[r2SCAN] non-crystalline InGaZnO4 formed by cooling at 3 kelvin per picosecond, Zn atom (bonded to 5 O; 3.43 Å from the defect) at an O vacancy (charge 0; the missing O was bonded to 2 In and 1 Ga; nearest metals Ga at 1.6 Å, In at 1.8 Å, In at 2.4 Å, Ga at 3.3 Å and Zn at 3.4 Å) (remark: such values missed their lab check; a learned potential made the glass): ⁶⁷Zn NQCC (C_Q) = -20.7 MHz, ηQ = 0.51